Computed values

At the RPBE//r2SCAN+rVV10 level, the etch step (*O)3Si(OH) + HCl(g) → (*O)3SiCl + H2O(g) (HCl replacing OH) on a-SiO2 with 4.1 OH/nm² (one Si at the site coordinated before the step to O at 1.60, 1.63, 1.64 and 1.64 Å, 1.45 nm² simulation cell) (remark: r2SCAN+rVV10 missed its lab check on barriers; one patch of a glass that a learned potential made; one site of one small amorphous model; the surface is metastable, as it has a lower form) shows an activation barrier relative to the adsorbed state of 1.17 eV, an ETS − E_separated reactants of 1.14 eV and a reverse activation energy from the adsorbed products of 0.49 eV. According to rev-vdW-DF2//r2SCAN+rVV10, the etch step (*Si)3SiCl + HF(g) → (*Si)3SiF + HCl(g) (HF replacing Cl) on (111) surface of silicon with every outermost atom terminated by a single chlorine atom (1.15 nm² surface cell) (remark: r2SCAN+rVV10 missed its lab check on barriers; a higher saddle may lie on the way) has an activation barrier relative to the adsorbed reactants of 1.32 eV, an energy of the transition state with respect to the infinitely separated reactants of 1.19 eV and a reverse activation energy relative to the adsorbed products of 1.50 eV.